Calculated properties

## Ni₂BaF₆ [P-31m, no. 162]
r2SCAN+U results
phonon frequency with the largest IR intensity: 357 cm^-1
maximum IR mode intensity: 1039 km/mol per formula unit
volume-normalized sum of all IR mode intensities: 13.44 km/mol per Å³
ratio of strongest-line to total infrared intensity (I_max/I_tot): 57 %
highest zone-centre vibrational wavenumber excluding the longitudinal-optical (LO) shift: 459 cm^-1

## CoZnS₂ [Pmc2₁, no. 26]
r2SCAN+rVV10 results
bulk modulus: 79 GPa

## PdBaF₄ [I4/mcm, no. 140]
DFT-HSE06 results
theoretical bandgap energy: 3.8 eV

## Cu3CoRh2O6 [P-3m1]
r2SCAN+U results
heat of formation: -0.9 eV atom⁻¹

## BiAu₃La₃Sb₃ [R3m, no. 160]
DFT-HSE06 results
heat of formation: -0.9 eV atom⁻¹

## ScAsO4 [Cmmm]
DFT-r2SCAN results
density: 4.82 g/cm3
E_hull (compound itself excluded from the hull): 154 meV per atom
atomization energy per atom: 5.36 eV atom⁻¹

## Na₃HTe [Pm-3m, no. 221]
DFT-r2SCAN results
density: 3.12 g/cm3
E_hull (compound itself excluded from the hull): -8 meV per atom
atomization energy per atom: 2.37 eV atom⁻¹

## calcium metagermanate perovskite [Pnma, no. 62]
DFT-HSE06 results
theoretical bandgap energy: 3.9 eV

## AlTlTe₂ [I4/mcm, no. 140]
DFT-r2SCAN results
magnetic moment per atom: 0.0 μB per atom

## CdMg₂N₂ [I4/mmm, no. 139]
r2SCAN with the gap of HSE06, with independent particles results
193 nm k value of the film: 1.67
film n at 193 nm: 1.67

## SiSeS [Pmmn]
rev-vdW-DF2 results
density: 3.40 g/cm3
E_hull (compound itself excluded from the hull): 64 meV per atom
experiment: SiSeS (phase not stated): density 2.63 g/cm³ (orthorhombic, shock-synthesised)

## Li2Hg [P6222]
DFT-r2SCAN results
ratio of the second-largest to the largest principal plasma energy: 0.93
solar absorptance αs (flat surface): 22 %
visible light transmission (VLT) at 10 nm film thickness: 36 %
localised surface plasmon Q factor (−ε1/ε2) for 300 nm light: 1.08
300 nm reflectivity: 56 %
reflectance contrast between polarisations at 300 nm: 12 points

## Mg₂Ga₂C₅N₁₀ [P-1, no. 2]
r2SCANh results
ε_inf: 3.44
wavenumber of the lowest optical phonon at the Γ point: 55 cm^-1
max. Gamma-point phonon frequency (incl. LO/TO splitting): 2343 cm^-1

## Ba₂SiSb₄ [I-42d, no. 122]
DFT-r2SCAN results
volume: 37 Å³ per atom

## ordered CsTa₀.₄Nb₀.₆O₂F₂ [I4/m, no. 87]
DFT-r2SCAN results
magnetic moment per atom: 0.0 μB per atom

## LuHf3NiRh3Bi4 [R3m], (01-12) surface, no spin
r2SCAN+rVV10 results
remark: may be polar
surface energy γ: 1.6 J/m²

## AlLiSiS₄ [I-4, no. 82]
DFT-HSE06 results
theoretical direct band gap: 4.28 eV

## CsK2Na3Mo6O12 [P-3m1], temperature: 300
r2SCAN+U results
remark: without scattering by spins
orientation-averaged κph at 300 K with all elements monoisotopic (Boltzmann transport, r2SCAN with a Hubbard U correction): 11.07 W/m·K

## Hg₂PI [I-42d, no. 122]
DFT-PBEsol results
volume: 32 Å³ per atom

## Sb₂S₃ (diantimony trisulfide) [R-3m, no. 166]
DD-r2SCANH with spin-orbit coupling results
lowest direct band-to-band transition energy minus band gap in DD-r2SCANH: 0.00 eV

## RuZrTe [F-43m, no. 216]
DFT-HSE06 results
theoretical direct band gap: 1.75 eV

## Al₂HgGeAs₄ [I-42m, no. 121], temperature: 300, grain: 50
Boltzmann equation in PET-MAD, on a structure that the potential relaxed and DFT didn't results
average lattice thermal conductivity at 300 K from the Boltzmann transport equation with a machine-learned potential: 8.24 W/m·K
orientation-averaged phonon thermal conductivity at 300 K excluding phonon-isotope scattering (BTE with MLIP force constants): 8.32 W/m·K
average phonon linewidth-to-frequency ratio at 300 K from the Boltzmann transport equation with a machine-learned interatomic potential: 0.76 %
relative coherence contribution to the lattice thermal conductivity at 300 K (BTE, machine-learned potential): 1.04 %
fraction of the scattering of heat-carrying phonons arising from four-phonon (4ph) processes at 300 K in a Boltzmann transport calculation with a machine learning interatomic potential (MLIP): 12.7 %
phonon mean free path at 50% cumulative lattice thermal conductivity at 300 K (BTE, machine-learning potential): 154.0 nm

## Zr₂BiTlSe₆ [R-3, no. 148]
r2SCAN, without spin-orbit coupling, at 300 K results
DOS effective mass of electrons mde: 6.70 m_e
hole DOS mass: 5.32 m_e

## Mn₃WDy₃CaB₁₆ [Pm, no. 6]
DFT-r2SCAN results
remark: 4f moments left out; the magnetic order is undecided
magnetic moment per atom: 0.2 μB per atom